Within TASK on r2SCAN geometries, Pmc2₁ MgZnO₂ with an Nb-for-Mg substitution level of 3.12% (6.6×10²⁰ cm⁻³) (ordered alloy, neutral dopants in a periodic supercell, undoped r2SCAN lattice parameters, without SOC) (remark: not checked against measurements) is found to have a share of the conduction band edge on Nb of 1.2 % and a spin splitting of the conduction band edge (minority minus majority) of 0.057 eV.